Calculated properties

When the reaction [C2F3O2]* + HfCp(NMe2)3 → NMe2* + [C2F3O2]Hf(C5H5)(NMe2)2* (HfCp(NMe2)3 = (cyclopentadienyl)tris(dimethylamido)hafnium) at a full inhibitor layer of CF3COOH (bound by CF3COOH → C2O2F3* + ½ H2; 6.1 per nm²), less one molecule per cell, on clean Cu(111) surface (1.48 nm² cell, gas at 10 Pa) is calculated with transition-state theory on rev-vdW-DF2//r2SCAN+rVV10 (remark: not checked against measurements; from a constrained structure, not a true saddle; the adsorbed precursor is ionized, so this holds only at about one per cell; with estimated vibrations), the log10 of the rate constant of the reaction from the adsorbed state in s⁻¹ (250 °C) is -7.1.